SrTaH7 [P21/m], at 12 GPa by DFT (r2SCAN) => hole mass (harmonic mean over directions) 0.691 m_e
trigonal Ge$_{2}$Bi$_{2}$Te$_{5}$, -2.4% (0001) biaxial strain by DFT (r2SCAN) => hole mass (harmonic mean over directions) 0.142 m_e
HgZnCuBS$_{4}$ [I$\bar{4}$], in the CuZnHgBSe$_{4}$ lattice by PBE0 => computed band gap 2.0 eV
Pd$_{3}$CoMn$_{2}$ [Cmmm] by optB88-vdW => net magnetic moment 1.7 μB per atom
Pb$_{2}$TiLiO$_{6}$ [I4/m] by DFT (r2SCAN) => density of states within about 0.2 eV of the Fermi level 0.301 states/eV per atom
RuRe3 [P21/m] by PET-OMat-S (machine-learned potential) (remark: without LO-TO splitting) => highest zone-center phonon frequency 186 cm⁻¹
La$_{2}$O$_{3}$ [P$\bar{3}$m1], in the Pu$_{2}$O$_{3}$ lattice by DFT-PBEsol => bulk modulus 208 GPa [lab value: unstrained La2O3 (A-type hexagonal, P-3m1): bulk modulus = 113 GPa]
VPd3 [Pm-3m], +3% uniaxial strain along [001] by DFT-PBEsol => density of states within about 0.2 eV of the Fermi level 1.163 states/eV per atom, spin polarisation near the Fermi level 87.85 %, largest spin moment on one atom 1.321 μB, energy relative to the unstrained cell 6.969 meV/atom, uniaxial stress, positive in tension 5.292 GPa
C10H6Cl2AuI4N2 [P-1], -2% biaxial strain in the (001) plane by rVV10 => computed band gap 0.0 eV
CuCo$_{2}$Nb [I4/mmm] by MACE-MPA-0 (machine-learned potential) => bulk modulus 203 GPa
NiPdPtCr [P2/m] by DFT (r2SCAN) (remark: not the ground state) => net magnetic moment 1.1 μB per atom
ReSnTe$_{4}$ [P2/m] by optB88-vdW => density of states within about 0.2 eV of the Fermi level 0.653 states/eV per atom
Co$_{5}$Hf [F$\bar{4}$3m] by DFT (r2SCAN) => formation energy -0.2 eV per atom
Al$_{4}$Fe$_{3}$Mn$_{2}$ [P$\bar{3}$m1] by hybrid DFT (HSE06) (remark: doubtful) => density of states within about 0.2 eV of the Fermi level 0.196 states/eV per atom, spin polarisation near the Fermi level 18.24 %, largest spin moment on one atom 3.490 μB
LiIr2NaO6 [R3] by LAK (remark: doubtful: it includes the strain energy of another functional's geometry) => formation energy -1.2 eV per atom
W2MoS5Te [P3m1] by rVV10 (remark: doubtful: the gap is so narrow that the bands may be inverted) => hole mass (harmonic mean over directions) 1.003 m_e
GaInB$_{2}$As$_{4}$ [P1] by evGW0@r²SCAN => computed band gap 0.6 eV
TiLi$_{2}$Ag$_{2}$S$_{4}$ [I$\bar{4}$2m] by DFT (r2SCAN) => computed band gap 2.1 eV
Ru$_{2}$PuSi$_{2}$ [Fmmm], +2.4% (001) biaxial strain by MVS (remark: not the ground state) => density of states within about 0.4 eV of the Fermi level 0.507 states/eV per atom, largest spin moment on one atom 4.889 μB
AgMoBa$_{2}$O$_{6}$ [C2/m] by optB88-vdW => formation energy -2.5 eV per atom
Bi2Te3-type In$_{2}$Te$_{3}$ by OFR2 => density of states within about 0.2 eV of the Fermi level 0.265 states/eV per atom
Sn$_{2}$BiScSr$_{2}$O$_{9}$ [Cmmm] by DFT (r2SCAN) => density 6.671 g/cm³, mean distance to the nearest neighbour 2.163 Å, lattice constant a 5.738 Å, lattice constant b 17.24 Å, lattice constant c 4.078 Å, mean distance from the Sr site to its 12 nearest neighbours 2.902 Å
Al$_{4}$Pt$_{2}$V [R$\bar{3}$m] by DFT (r2SCAN) (remark: not the ground state) => elastic constant C33 296.6 GPa, elastic constant C44 72.87 GPa, largest spin moment on one atom 2.320 μB, Poisson's ratio (Hill average) 0.271, longitudinal speed of sound in a polycrystal 5.702 km/s, transverse speed of sound in a polycrystal 3.194 km/s
In5AlP2As4 [P4mm] by DFT-PBEsol => density of states within about 0.4 eV of the Fermi level 0.453 states/eV per atom
Ga$_{4}$AuPdZr$_{2}$ [Amm2] by WC (remark: doubtful: it includes the strain energy of another functional's geometry) => formation energy -0.6 eV per atom
GaIr$_{2}$Ti [I4/mmm] by PBEsol+DMFT => largest lasting moment of a d shell in the paramagnet 0.055 μB, largest instantaneous moment of a d shell 1.503 μB, mass enhancement of the quasiparticles 1.042
Co$_{6}$MnTi [P4/mmm], (001)-plane biaxial strain: +1.5%, cell clamped out of plane by PET-OMat-S (machine-learned potential) => energy relative to the unstrained cell 4.896 meV/atom, mean in-plane stress, positive in tension 3.575 GPa
CuSrTeO$_{6}$ [P$\bar{3}$1c] by DFT (r2SCAN) => volume 14 Å³ per atom
AlRuCo [P3m1] by PBEsol+SOC => net magnetic moment 0.5 μB per atom
LaC$_{2}$ [Fm$\bar{3}$m] by DFT (r2SCAN) => computed band gap 0.0 eV [lab value: LaC2 (phase not stated): band gap = 0 eV (a metal, no gap)]
Ga4Al2N5As [Cm] by PET-OMAD-S (machine-learned potential) => elastic Debye temperature 555.2 K
Nb5Mn [P4/mmm], -1% uniaxial strain along [100] by DFT (r2SCAN) => volume 17 Å³ per atom